Formula & Functional & Remark & log10 k_des (s⁻¹) at 200 °C & log10 k_des (s⁻¹) at 300 °C & log10 k_des (s⁻¹) at 400 °C \\
\hline
CH3NC(CH3)NCH2 adsorbed on the Ru(10-15) surface & detailed balance with unit sticking on r2SCAN+rVV10//rev-vdW-DF2 & the same calculation in rev-vdW-DF2 missed its lab check on binding energies & -24.5 & -17.0 & -11.7 \\